Relaxed structures from a DFT study of randomly placed Ga atoms on Ta sites in Ta (Im-3m); 3.0 per 100 lattice sites

They can include metastable forms, forms that only their symmetry keeps from distorting, and reference structures, such as a clean host or a free molecule. Many lattices were held, and may come from another functional. Learned potentials proposed many of the starting structures, and made any amorphous part.

A periodic cell (6 Ga and 194 Ta atoms), relaxed in PBEsol with the lattice free:
200
Lattice="-3.2695 -6.5343 -13.0716 3.2561 -13.074 6.5417 -14.7125 -1.6478 4.9089" pbc="T T T"
Ta -4.901 -8.173 -11.43
Ta -6.551 -9.804 -9.796
Ta -3.274 -9.812 -9.805
Ta -6.554 -6.54 -9.808
Ta -3.267 -6.539 -9.802
Ta -1.644 -14.714 -8.16
Ta -8.191 -11.447 -8.162
Ta -4.919 -11.439 -8.172
Ta -14.709 -8.162 -8.152
Ta -11.447 -8.16 -8.177
Ta -8.195 -8.177 -8.174
Ta -4.906 -8.167 -8.175
Ta -4.913 -4.901 -8.167
Ta -1.637 -11.439 -8.135
Ta -6.544 -13.086 -6.555
Ta -9.838 -9.799 -6.569
Ta -6.561 -16.348 -6.538
Ta -3.275 -16.347 -6.53
Ta -13.071 -13.091 -6.513
Ta -9.819 -13.102 -6.538
Ta -3.294 -13.073 -6.526
Ta -16.346 -9.819 -6.523
Ta -13.06 -9.824 -6.522
Ta -6.539 -9.791 -6.549
Ta -3.291 -9.807 -6.521
Ta -13.076 -6.551 -6.548
Ta -6.551 -6.551 -6.536
Ta -9.806 -6.544 -6.543
Ta -3.271 -6.533 -6.536
Ta -8.185 -18 -4.874
Ta -4.918 -17.978 -4.905
Ta -1.637 -17.983 -4.904
Ta -14.724 -14.725 -4.89
Ta -11.439 -14.723 -4.881
Ta -8.181 -14.696 -4.885
Ta -4.922 -14.713 -4.9
Ta -1.662 -14.7 -4.894
Ta -14.723 -11.451 -4.898
Ta -11.444 -11.445 -4.908
Ga -8.186 -11.432 -4.905
Ta -4.921 -11.441 -4.911
Ta -1.625 -11.441 -4.892
Ta -14.705 -8.176 -4.906
Ta -11.449 -8.179 -4.907
Ta -8.176 -8.182 -4.901
Ta -4.914 -8.169 -4.899
Ta -1.657 -8.183 -4.905
Ta -8.194 -4.904 -4.914
Ta -4.908 -4.899 -4.898
Ta -1.626 -4.896 -4.896
Ta -6.544 -19.62 -3.254
Ta -13.087 -16.356 -3.258
Ta -9.81 -16.344 -3.267
Ta -6.557 -16.343 -3.274
Ta -3.282 -16.34 -3.269
Ta 0 -16.336 -3.267
Ta -13.084 -13.075 -3.261
Ta -6.529 -13.069 -3.252
Ta -3.296 -13.07 -3.251
Ta 0.006 -13.076 -3.262
Ta -16.344 -9.815 -3.253
Ta -9.835 -9.798 -3.253
Ta -3.294 -9.811 -3.257
Ta -16.349 -6.557 -3.257
Ta -9.803 -6.563 -3.263
Ta -13.071 -6.544 -3.283
Ta -6.557 -6.54 -3.276
Ta -3.27 -6.532 -3.263
Ta -6.55 -3.256 -3.265
Ta -3.263 -3.269 -3.268
Ta -9.817 -19.617 -3.247
Ta -9.826 -13.089 -3.248
Ta -13.065 -9.824 -3.246
Ta -6.532 -9.806 -3.238
Ta -8.183 -14.71 -1.657
Ta -14.705 -17.995 -1.62
Ta -11.464 -18.005 -1.636
Ta -8.174 -18.006 -1.649
Ta -4.92 -17.964 -1.628
Ta -14.701 -14.724 -1.613
Ta -11.458 -14.708 -1.628
Ta -4.921 -14.716 -1.628
Ta -1.638 -14.71 -1.641
Ta -14.713 -11.453 -1.619
Ta -11.44 -11.457 -1.617
Ta -8.183 -11.447 -1.625
Ta -4.915 -11.44 -1.627
Ta -1.645 -11.439 -1.632
Ta -14.703 -8.178 -1.618
Ta -11.452 -8.171 -1.601
Ta -8.19 -8.164 -1.635
Ta -4.911 -8.158 -1.615
Ta -1.636 -8.167 -1.636
Ta -14.699 -4.916 -1.622
Ta -11.451 -4.915 -1.641
Ta -8.177 -4.898 -1.617
Ta -4.926 -4.909 -1.649
Ta -1.638 -4.899 -1.627
Ta -1.644 -1.639 -1.637
Ta -13.092 -19.618 0.02
Ta -13.071 -16.356 0.006
Ga -9.814 -16.353 0.014
Ta -6.556 -16.334 0.002
Ta -3.276 -16.33 0.003
Ta -0.009 -16.341 0.01
Ta -13.079 -13.085 0.013
Ta -9.8 -13.071 0.004
Ta -6.574 -13.08 -0.022
Ta -3.27 -13.079 -0.009
Ta -0.015 -13.074 0.01
Ta -13.08 -9.815 0.02
Ta -9.792 -9.805 -0.001
Ta -6.57 -9.789 -0.013
Ta -3.271 -9.794 -0.009
Ta -0.01 -9.798 0.003
Ta -13.089 -6.56 0.008
Ta -9.816 -6.524 0.012
Ta -6.545 -6.537 0.005
Ta -3.274 -6.54 0.004
Ta -0.017 -6.55 0.015
Ta -9.8 -3.267 -0.005
Ta -6.549 -3.29 0.003
Ta -3.276 -3.267 0
Ta 0.005 -3.264 0.014
Ta -8.168 -17.997 1.647
Ta -8.158 -14.696 1.646
Ta -4.934 -14.705 1.617
Ta -1.648 -14.706 1.643
Ta 1.623 -14.7 1.637
Ta -11.461 -11.447 1.648
Ga -4.924 -11.436 1.635
Ta -1.652 -11.443 1.638
Ta -14.737 -8.198 1.639
Ta -11.423 -8.184 1.633
Ta -8.193 -8.16 1.649
Ta -4.921 -8.17 1.632
Ta -1.656 -8.177 1.643
Ta -14.706 -4.897 1.637
Ta -11.435 -4.897 1.603
Ta -8.192 -4.905 1.648
Ta -4.925 -4.884 1.623
Ta -1.643 -4.902 1.637
Ga -8.147 -1.617 1.618
Ta -4.915 -1.637 1.627
Ta -11.459 -18.004 1.657
Ta -11.453 -14.702 1.658
Ta -14.714 -11.444 1.655
Ta -8.175 -11.448 1.65
Ta -13.078 -16.355 3.286
Ta -9.813 -16.35 3.273
Ta -6.553 -16.337 3.27
Ta -13.091 -13.093 3.293
Ta -9.796 -13.085 3.273
Ta -6.548 -13.082 3.303
Ta -3.286 -13.094 3.293
Ta -0.021 -13.078 3.266
Ta -13.084 -9.817 3.277
Ta -9.808 -9.825 3.278
Ta -6.569 -9.792 3.291
Ta -3.27 -9.793 3.282
Ta -0.019 -9.811 3.27
Ga -13.068 -6.549 3.261
Ta -9.846 -6.517 3.283
Ta -6.538 -6.533 3.279
Ta -3.286 -6.543 3.276
Ta -0.002 -6.539 3.259
Ta -13.04 -3.306 3.288
Ga -9.872 -3.34 3.342
Ta -6.541 -3.286 3.29
Ta -11.436 -14.726 4.898
Ta -8.182 -14.727 4.922
Ta -4.918 -14.712 4.909
Ta -1.645 -14.719 4.912
Ta 1.634 -11.453 4.905
Ta -11.446 -11.446 4.912
Ta -8.181 -11.44 4.906
Ta -4.916 -11.444 4.905
Ta -1.639 -11.431 4.895
Ta -11.438 -8.183 4.922
Ta -8.209 -8.166 4.908
Ta -4.919 -8.18 4.9
Ta -1.625 -8.175 4.906
Ta -8.167 -4.926 4.911
Ta -14.689 -1.669 4.905
Ta -11.477 -4.951 4.987
Ta -13.057 -13.097 6.55
Ta -9.803 -13.078 6.544
Ta -6.562 -13.084 6.538
Ta -0.015 -13.079 6.541
Ta -3.268 -13.046 6.499
Ta -13.083 -9.825 6.543
Ta -6.544 -9.819 6.522
Ta -9.8 -16.352 6.568
Ta -9.803 -9.828 6.564
Ta -13.1 -6.57 6.569
Ta -11.434 -14.743 8.195
Ta -8.173 -14.731 8.186
Ta -11.443 -11.462 8.182
Ta -8.172 -11.466 8.191
Ta -9.808 -13.093 9.808

A periodic cell (6 Ga and 194 Ta atoms), relaxed in PBEsol with the lattice free:
200
Lattice="-0.001 -6.5344 -13.0684 -13.0806 -6.5349 3.2664 -6.546 13.0781 -6.5392" pbc="T T T"
Ta -8.187 4.9 -17.987
Ta -13.102 0.001 -16.328
Ta -6.549 0.017 -16.334
Ta -6.547 3.25 -16.334
Ta -13.082 3.273 -16.337
Ta -9.816 3.275 -16.336
Ga -6.549 6.545 -16.328
Ta -17.997 -1.633 -14.696
Ta -14.735 -1.637 -14.7
Ta -11.451 -1.631 -14.697
Ta -8.182 -1.636 -14.703
Ga -4.918 -1.639 -14.708
Ta -14.73 1.631 -14.698
Ta -11.443 1.635 -14.705
Ta -8.18 1.639 -14.715
Ta -4.911 1.648 -14.703
Ta -17.982 1.652 -14.723
Ta -11.44 4.905 -14.705
Ta -8.194 4.891 -14.696
Ta -3.276 -6.518 -13.066
Ta -16.36 -3.273 -13.076
Ta -13.084 -3.266 -13.078
Ta -9.804 -3.261 -13.055
Ta -6.566 -3.275 -13.056
Ta -3.272 -3.261 -13.07
Ta -16.351 0.004 -13.069
Ta -13.073 0.011 -13.075
Ta -9.805 -0.002 -13.059
Ta -6.555 0.022 -13.057
Ta -3.261 0.01 -13.062
Ta -16.359 3.273 -13.071
Ta -13.08 3.273 -13.068
Ta -9.813 3.256 -13.058
Ta -6.546 3.267 -13.064
Ta -9.814 6.539 -13.08
Ta -6.553 6.538 -13.079
Ta -6.548 9.8 -13.082
Ta -11.465 -4.91 -11.455
Ta -4.91 4.907 -11.467
Ta -14.714 -8.163 -11.439
Ta -11.435 -8.151 -11.438
Ta -8.182 -8.159 -11.435
Ta -4.896 -8.163 -11.436
Ta -14.714 -4.894 -11.429
Ta -8.175 -4.918 -11.445
Ta -4.909 -4.897 -11.432
Ta -1.64 -4.902 -11.437
Ta -17.973 -1.628 -11.43
Ta -14.717 -1.625 -11.431
Ta -11.467 -1.631 -11.448
Ta -8.165 -1.624 -11.438
Ta -4.912 -1.639 -11.446
Ta -17.977 1.647 -11.429
Ta -14.724 1.633 -11.443
Ta -11.437 1.629 -11.416
Ta -8.18 1.636 -11.419
Ta -4.908 1.637 -11.436
Ta -14.723 4.901 -11.433
Ta -11.456 4.912 -11.428
Ta -8.175 4.903 -11.43
Ta -8.181 8.168 -11.446
Ta -13.091 -9.8 -9.804
Ta -9.804 -9.81 -9.807
Ta -13.09 -6.531 -9.81
Ta -9.815 -6.532 -9.803
Ta -6.553 -6.529 -9.802
Ta -3.276 -6.537 -9.8
Ta -16.361 -3.281 -9.8
Ta -13.084 -3.26 -9.807
Ga -9.816 -3.274 -9.805
Ta -6.541 -3.259 -9.809
Ta -3.257 -3.268 -9.813
Ta -16.35 0.011 -9.793
Ta -13.071 0.004 -9.798
Ta -9.834 0.027 -9.8
Ta -6.516 -0.027 -9.846
Ta -3.278 0.006 -9.816
Ta -16.347 3.276 -9.786
Ta -13.073 3.264 -9.782
Ta -9.803 3.282 -9.802
Ta -6.533 3.293 -9.804
Ta -3.28 3.285 -9.8
Ta -9.818 6.515 -9.792
Ta -6.532 6.536 -9.794
Ta -13.101 6.552 -9.811
Ta -6.542 9.802 -9.798
Ta -14.713 -8.172 -8.174
Ta -11.448 -8.167 -8.172
Ta -8.18 -8.158 -8.167
Ta -14.704 -4.883 -8.167
Ta -11.467 -4.907 -8.158
Ta -8.167 -4.919 -8.162
Ta -4.903 -4.899 -8.176
Ta -1.653 -4.891 -8.157
Ta -14.707 -1.623 -8.17
Ta -11.429 -1.609 -8.175
Ta -8.16 -1.625 -8.162
Ta -4.921 -1.629 -8.164
Ta -1.633 -1.637 -8.18
Ta -18.001 1.631 -8.176
Ta -14.718 1.644 -8.164
Ta -11.439 1.638 -8.164
Ga -8.129 1.613 -8.201
Ta -4.912 1.638 -8.176
Ta -18.004 4.916 -8.184
Ta -14.716 4.898 -8.167
Ta -11.438 4.904 -8.188
Ta -8.165 4.91 -8.169
Ta -4.916 4.902 -8.179
Ta -11.446 8.163 -8.163
Ta -8.197 8.167 -8.163
Ta -4.921 8.166 -8.168
Ta -16.368 -0.01 -6.552
Ta -13.08 -9.799 -6.54
Ta -13.089 -6.527 -6.533
Ta -9.811 -6.53 -6.541
Ta -6.527 -6.548 -6.525
Ta -9.801 -3.258 -6.546
Ta -6.544 -3.256 -6.548
Ta -3.279 -3.26 -6.53
Ta -13.08 -3.245 -6.542
Ta -13.07 0.027 -6.537
Ta -9.812 0.018 -6.542
Ta -6.532 0.017 -6.515
Ta -3.285 0.005 -6.548
Ta -16.392 3.279 -6.545
Ta -13.079 3.284 -6.543
Ga -9.835 3.315 -6.508
Ta -6.531 3.284 -6.527
Ta -3.272 3.278 -6.534
Ta -16.355 6.532 -6.535
Ta -13.09 6.522 -6.537
Ta -9.815 6.53 -6.532
Ta -6.536 6.525 -6.526
Ta -9.822 9.813 -6.543
Ta -6.54 9.806 -6.538
Ta -11.439 -8.181 -4.907
Ta -14.707 -4.905 -4.907
Ta -11.443 -4.886 -4.921
Ta -8.177 -4.889 -4.918
Ta -4.907 -4.904 -4.902
Ta -14.722 -1.624 -4.908
Ta -11.448 -1.612 -4.913
Ta -8.181 -1.611 -4.924
Ta -4.893 -1.642 -4.897
Ta -1.639 -1.634 -4.897
Ga -14.743 1.632 -4.904
Ta -11.429 1.618 -4.902
Ta -8.165 1.641 -4.917
Ta -4.922 1.644 -4.915
Ta -17.993 4.902 -4.896
Ta -14.72 4.902 -4.909
Ta -11.475 4.921 -4.873
Ta -8.154 4.906 -4.9
Ta -4.922 4.902 -4.883
Ta -14.719 8.189 -4.907
Ta -11.446 8.159 -4.899
Ta -8.189 8.179 -4.909
Ta -4.914 8.18 -4.898
Ta -13.078 -6.53 -3.269
Ta -9.805 -6.536 -3.27
Ta -9.812 -3.256 -3.265
Ta -6.548 -3.265 -3.273
Ta -3.266 -3.266 -3.268
Ta -13.08 -3.243 -3.283
Ta -13.083 -0.006 -3.265
Ta -9.815 0.017 -3.292
Ta -6.543 0.009 -3.275
Ta -3.277 0.021 -3.267
Ta -16.371 3.272 -3.266
Ta -13.087 3.272 -3.268
Ta -9.813 3.274 -3.292
Ta -6.562 3.266 -3.302
Ta -3.257 3.259 -3.28
Ta -16.361 6.529 -3.274
Ta -9.807 6.53 -3.264
Ta -16.383 -0.014 -3.248
Ta -14.716 -4.901 -1.648
Ta -11.448 -4.891 -1.635
Ta -8.174 -4.902 -1.632
Ta -14.718 -1.624 -1.641
Ta -11.439 -1.631 -1.634
Ta -8.18 -1.619 -1.647
Ta -4.918 -1.633 -1.638
Ta -1.635 -1.632 -1.623
Ta -14.72 1.643 -1.644
Ta -11.448 1.642 -1.646
Ta -4.908 1.643 -1.637
Ta -1.639 1.639 -1.628
Ta -8.189 1.651 -1.634
Ta -13.085 -6.531 -0.012
Ta -13.093 -3.258 0.004
Ta -9.815 -3.264 -0.004
Ta -6.542 -3.263 0.004
Ta -16.341 0.014 -0.022
Ta -13.1 0.004 -0.021
Ta -9.815 0.014 -0.009
Ta -6.533 0.011 -0.019
Ta -0.001 0 -0.009
Ta -11.452 -4.901 1.643

A periodic cell (6 Ga and 194 Ta atoms), relaxed in PBEsol with the lattice free:
200
Lattice="0.0021 -6.5294 13.0713 -0.0002 -13.0755 -6.5438 16.3456 -0.0008 0.0022" pbc="T T T"
Ta 6.52 -13.058 -6.528
Ta 9.789 -13.083 -6.518
Ta 8.167 -11.467 -4.895
Ta 1.64 -11.431 -4.904
Ta 4.889 -11.416 -4.915
Ta 11.44 -11.446 -4.908
Ta 14.709 -11.446 -4.895
Ta 0.011 -13.08 -3.276
Ta 3.28 -13.084 -3.267
Ta 6.549 -13.064 -3.297
Ta 9.794 -13.078 -3.287
Ta 13.051 -13.087 -3.269
Ta 0.004 -9.805 -3.277
Ta 3.268 -9.815 -3.277
Ta 6.529 -9.803 -3.272
Ta 9.796 -9.806 -3.273
Ta 13.067 -9.806 -3.271
Ta 9.822 -6.534 -3.264
Ta 6.548 -6.531 -3.25
Ta 4.94 -14.714 -1.67
Ta 4.908 -11.437 -1.655
Ta 1.629 -14.71 -1.649
Ga 8.144 -14.686 -1.625
Ta 11.429 -14.713 -1.64
Ta 14.707 -14.714 -1.645
Ta 11.427 -11.463 -1.645
Ta 14.711 -11.453 -1.646
Ta 1.632 -11.427 -1.638
Ta 8.173 -11.437 -1.635
Ta 1.623 -8.183 -1.632
Ta 4.898 -8.181 -1.626
Ta 11.441 -8.171 -1.635
Ta 14.718 -8.166 -1.646
Ta 8.156 -8.139 -1.648
Ta 1.612 -4.899 -1.636
Ta 4.928 -4.887 -1.643
Ta 8.172 -4.904 -1.637
Ta 11.442 -4.915 -1.612
Ta 14.71 -4.896 -1.638
Ta 0.001 -13.08 -0.016
Ta 3.291 -13.087 -0.028
Ta 6.503 -13.053 0
Ta 9.821 -13.083 -0.007
Ta 13.063 -13.07 0.001
Ta 3.274 -9.802 -0.015
Ta 6.551 -9.818 -0.007
Ta 9.798 -9.814 -0.014
Ta 13.064 -9.804 -0.013
Ta 16.339 -9.818 0.003
Ta 13.103 -6.563 -0.007
Ta 0 -6.533 -0.004
Ta 3.27 -6.516 -0.005
Ta 6.522 -6.538 -0.022
Ta 9.804 -6.53 -0.02
Ta 0.003 -3.256 0.011
Ta 3.263 -3.288 -0.023
Ta 6.562 -3.268 -0.002
Ta 9.802 -3.265 0.008
Ta 13.076 -3.271 0.001
Ta 0.02 -0.008 0.005
Ta 1.639 -14.707 1.62
Ta 4.916 -14.708 1.638
Ta 8.17 -14.711 1.622
Ta 11.43 -14.714 1.611
Ta 14.703 -14.712 1.623
Ta 1.643 -11.442 1.619
Ta 4.893 -11.428 1.638
Ta 8.166 -11.449 1.606
Ta 11.439 -11.432 1.641
Ta 14.71 -11.446 1.624
Ta 1.639 -8.17 1.617
Ta 4.916 -8.177 1.614
Ta 8.178 -8.156 1.625
Ta 11.429 -8.165 1.633
Ta 14.71 -8.172 1.631
Ta 1.645 -4.906 1.622
Ta 4.913 -4.9 1.611
Ta 8.162 -4.895 1.623
Ta 11.474 -4.936 1.581
Ta 14.708 -4.899 1.636
Ga 4.907 -1.659 1.645
Ta 1.65 -1.635 1.635
Ta 8.166 -1.635 1.628
Ta 11.453 -1.622 1.629
Ta 14.69 -1.641 1.644
Ta 3.272 -13.072 3.246
Ga 9.847 -3.314 3.218
Ta 0.008 -16.338 3.262
Ta 3.273 -16.338 3.259
Ta 6.542 -16.339 3.254
Ta 9.794 -16.318 3.266
Ta 13.074 -16.335 3.258
Ta 6.546 -13.073 3.267
Ta 9.804 -13.072 3.263
Ta 13.059 -13.072 3.262
Ta 16.343 -13.071 3.262
Ta 0.008 -9.802 3.263
Ta 3.27 -9.804 3.264
Ta 6.543 -9.801 3.272
Ta 9.799 -9.824 3.263
Ta 13.074 -9.809 3.268
Ta 0.004 -6.535 3.257
Ta 3.281 -6.521 3.272
Ta 6.556 -6.51 3.256
Ta 9.814 -6.527 3.259
Ta 13.069 -6.535 3.269
Ta 0.034 -3.27 3.263
Ta 3.264 -3.277 3.28
Ta 6.554 -3.302 3.281
Ta 13.061 -3.271 3.269
Ta 1.637 -17.962 4.887
Ta 4.913 -17.972 4.903
Ta 8.179 -17.974 4.892
Ta 11.425 -17.983 4.9
Ta 14.719 -17.972 4.901
Ta 1.64 -14.695 4.911
Ta 4.892 -14.708 4.899
Ta 8.166 -14.699 4.921
Ta 11.442 -14.714 4.888
Ta 14.711 -14.694 4.901
Ta 1.641 -11.44 4.913
Ta 4.911 -11.434 4.915
Ta 8.176 -11.433 4.901
Ta 11.431 -11.43 4.91
Ta 14.703 -11.437 4.902
Ta 1.643 -8.169 4.897
Ta 4.904 -8.157 4.887
Ta 8.18 -8.166 4.905
Ta 14.712 -8.171 4.904
Ta 11.447 -8.149 4.897
Ta 1.638 -4.904 4.903
Ta 4.935 -4.898 4.896
Ta 8.196 -4.913 4.914
Ta 11.438 -4.9 4.926
Ta 14.697 -4.893 4.895
Ta 13.103 -19.582 6.537
Ta 3.273 -16.337 6.54
Ta 6.551 -16.341 6.538
Ta 9.799 -16.324 6.543
Ta 13.065 -16.33 6.541
Ta 16.34 -16.343 6.525
Ta 3.277 -13.052 6.543
Ta 6.522 -13.086 6.521
Ta 9.827 -13.062 6.538
Ta 13.063 -13.074 6.525
Ta 16.338 -13.06 6.541
Ta 3.284 -9.803 6.541
Ta 6.564 -9.773 6.525
Ta 9.816 -9.789 6.527
Ta 13.059 -9.801 6.544
Ta 16.33 -9.794 6.529
Ta 0.007 -6.535 6.534
Ta 3.282 -6.538 6.533
Ta 6.532 -6.536 6.539
Ta 9.804 -6.533 6.536
Ta 13.094 -6.53 6.536
Ta 0 -3.263 6.529
Ta 3.293 -3.263 6.514
Ta 6.542 -3.289 6.525
Ta 13.059 -3.267 6.533
Ta 9.811 -3.273 6.55
Ga 8.159 -11.447 8.15
Ta 11.438 -8.158 8.146
Ta 1.621 -14.713 8.151
Ta 4.911 -14.682 8.163
Ta 8.161 -14.695 8.175
Ta 11.43 -14.683 8.175
Ta 14.716 -14.694 8.171
Ta 1.605 -11.415 8.157
Ta 4.921 -11.416 8.152
Ta 11.433 -11.428 8.167
Ta 14.712 -11.43 8.175
Ta 1.646 -8.182 8.179
Ta 4.934 -8.183 8.161
Ta 8.179 -8.162 8.175
Ta 14.693 -8.165 8.177
Ta 1.644 -4.899 8.166
Ta 4.903 -4.913 8.182
Ta 8.177 -4.901 8.168
Ta 11.444 -4.917 8.175
Ta 14.712 -4.895 8.167
Ga 3.262 -13.053 9.794
Ta 13.041 -13.058 9.798
Ta 16.341 -13.065 9.799
Ta 0.013 -9.795 9.801
Ta 3.273 -9.801 9.808
Ta 6.547 -9.791 9.816
Ta 13.059 -9.794 9.808
Ta 6.552 -6.551 9.819
Ta 0.001 -6.534 9.807
Ta 3.281 -6.527 9.811
Ta 9.812 -6.543 9.817
Ta 13.067 -6.531 9.806
Ga 9.863 -9.745 9.856
Ta 1.643 -8.181 11.43
Ta 4.915 -8.173 11.447
Ta 14.704 -8.169 11.435
Ta 8.157 -8.168 11.459
Ta 11.472 -8.125 11.501
Ta 3.259 -6.535 13.06
